DFT results

single-layer PtSe2 stacked on polar single-layer Al2Se3 with the α-In2Se3 structure, 1×1 cell on a 1×1 polar layer, mismatch taken up by the polar layer, as its dipole flips from pointing away from PtSe2 to pointing at it / HSE06-D3(BJ) on r2SCAN+rVV10 geometries (remark: not checked against measurements) / energy change per unit area 1.07 meV/Å² / shift of the electrostatic potential in the vacuum above relative to that in the vacuum below 4.026 V
a-SiO2 with 4.1 F atoms/nm², etch step (*O)SiF3 + HF(g) + NH3(g) → *OH + NH3(g) + SiF4(g) (HF breaking the last Si-O back bond, with NH3 as the proton's relay; once the site has reacted with 2 HF), Si site, reactant r(Si-F) = 1.56, 1.57, 1.57 Å and r(Si-O) = 1.60 Å, rupture of the 1.60 Å bond, A_cell = 1.45 nm² / r2SCAN+rVV10 (remark: this method missed its lab check on barriers; a barrierless path may exist; a higher saddle may lie on the way; one patch of a glass that a learned potential made; one site of one small amorphous model; the saddle covers only a later part of the step; the saddle covers only part of the step; the surface is metastable, as it has a lower form) / reverse barrier from the adsorbed products 0.05 eV
amorphous In-Ga-Zn oxide (In:Ga:Zn = 3:1:2), In atom (neighbours O at 2.14, 2.17, 2.18, 2.24 and 2.27 Å; H at 1.93 Å; nearest metal Zn at 3.19 Å; 1.93 Å from the defect) at an O vacancy with one H 2.2 Å away (charge 0; as H on metal; the missing O was bonded to 2 In and 1 Ga; the metals nearest to the vacant site are Ga at 1.7 Å, In at 2.0 Å, In at 2.4 Å, Ga at 3.4 Å and Zn at 3.5 Å) / r²SCAN (remark: a learned potential made the glass; this form is never the stable one in HSE06) / s-like net spin within the atom's PAW radius 0.008 electrons / p-orbital spin population in the atom's PAW sphere 0.012 electrons / on-site d spin population (PAW sphere) 0.006 electrons
(111) facet of CaF2, ligand transfer F* + TiCl4 → Cl* + TiFCl3, which hands Cl to a top Ca atom (originally bonded to 7 F), simulation cell with a 1.52 nm² cross-section parallel to the surface / r2SCAN+rVV10 (remark: this method missed its lab check on barriers; a higher saddle may lie on the way; a more strongly bound state lies off this path) / effective barrier including desorption, defined as the largest rise from any state to a later state 1.14 eV